Simulation summary

## Hf(NEtMe)4 adsorbed on hydroxylated wurtzite ZnO(0001), with 5.6 bridging OH per nm², molecular adsorbate, areal density 0.69 nm⁻²
HSE06-D3//r2SCAN+rVV10 results
remark: not checked against measurements; the slab has an unscreened polarization field; a bond of the surface opens
adsorption energy (negative if bound): -2.86 eV

## NH$_2$ on an otherwise clean Nb(110) surface, molecular adsorbate, areal density 0.81 nm⁻²
vdW-DF2 results
remark: the same calculation in r2SCAN+rVV10 missed its lab check
adsorption energy (negative if bound): -3.43 eV

## Si$_2$H$_6$ adsorbate on a clean bixbyite Y$_2$O$_3$(111) slab, molecular adsorbate, areal density 0.52 nm⁻²
r2SCAN+rVV10 results
remark: not checked against measurements; at best metastable, as a reacted form is lower in r2SCAN+rVV10
adsorption energy (negative if bound): -1.43 eV

## hexafluoroacetylacetone (enol) adsorbed on a free monolayer of h-BN, coverage 0.74 per nm², intact
RPBE-D3//r2SCAN+rVV10 results
remark: not checked against measurements
adsorption energy (negative if bound): -0.39 eV

## SiHCl$_3$/θ-TaN(0001) with a full monolayer of NH on the next-layer N positions, molecular adsorbate, areal density 1.12 nm⁻²
vdW-DF2 results
remark: not checked against measurements; an idealized termination
adsorption energy (negative if bound): -0.39 eV

## IrF$_6$ on the Si-terminated IrSi(011) surface (axes b < a < c) with a precoverage of 7.6 Si per nm², 1.57 nm² surface supercell
optB88-vdW//rev-vdW-DF2 results
remark: the same calculation in rev-vdW-DF2 missed its lab check on clean surfaces; the surface itself rearranges; an adsorbed state may be short-lived; it may split as it lands
adsorption energy E$_{ads}$ (negative = bound): -6.20 eV

## RuO$_4$ adsorbed at the bare (100) facet of MgO, molecular adsorbate, areal density 0.71 nm⁻²
RPBE-D3//r2SCAN+rVV10 results
remark: not checked against measurements; the gap nearly closes, so it's sensitive to the cell and method
adsorption energy (negative if bound): -0.94 eV

## AlH(CH3)2 adsorbed on Al-terminated γ-TiAl(110) precovered with 10.2 CH3 per nm², 1.37 nm² surface supercell
RPBE//rev-vdW-DF2 results
remark: the same calculation in rev-vdW-DF2 missed its lab check on clean surfaces; the surface itself rearranges; an adsorbed state may be short-lived; it may split as it lands; the layer has a lower arrangement that the search missed; may include a further rebuilding of the surface
adsorption energy E$_{ads}$ (negative = bound): 0.13 eV

## hexafluorobutadiene adsorbed on Ge(100)-(2×1), with one OH and one H on each dimer, and every OH on the same side of the row, molecular adsorbate, areal density 0.78 nm⁻²
HSE06-D3//r2SCAN+rVV10 results
remark: not checked against measurements; at best metastable, as a reacted form is lower in r2SCAN+rVV10
adsorption energy (negative if bound): -0.36 eV

## Si$_2$Cl$_6$ adsorbed on Si-terminated CoSi$_2$(111) precovered with 2.7 (EtCp) per nm², 1.49 nm² surface supercell
rev-vdW-DF2 results
remark: this method missed its lab check on clean surfaces
adsorption energy E$_{ads}$ (negative = bound): -0.43 eV

## TiCl$_4$ on an otherwise clean Ag(111) surface, molecular adsorbate, areal density 0.87 nm⁻²
r2SCAN+rVV10 results
remark: this method missed its lab check
adsorption energy (negative if bound): -0.89 eV

## AlBrI$_2$ adsorbed on the ZrAl$_3$(110) surface, D0₂₃ structure, Al-terminated
RPBE//rev-vdW-DF2 results
remark: the same calculation in rev-vdW-DF2 missed its lab check; some starts fell apart, so it may be short-lived
adsorption energy E$_{ads}$ (negative = bound): -1.56 eV
formation energy ΔE$_f$ with respect to solid aluminum and gaseous HBr, HI and H$_2$: -4.31 eV